At the r2SCAN meta-GGA level, Hf₃CeO₈ (No. 1) shows a lattice thermal conductivity along the most conductive direction at 300 K (r2SCAN) of 5.55 W/(m K). At the r2SCAN meta-GGA level, SrZrB₂O₆ (No. 148) shows a lattice thermal conductivity along the most conductive direction at 300 K (r2SCAN) of 5.21 W/(m K). According to r2SCAN meta-GGA, ScLa₃O₆ (No. 148) has a lattice thermal conductivity along the most conductive direction at 300 K (r2SCAN) of 5.57 W/(m K). At the r2SCAN meta-GGA level, ReLa₂O₅ (No. 87) shows a lattice thermal conductivity along the most conductive direction at 300 K (r2SCAN) of 6.25 W/(m K).